Computed values

We ran DFT (r2SCAN) on the (112) surface plane of GdCo2B6 (gadolinium cobalt boride) (#71) and found that its γ_surf is 2.2 J m-2.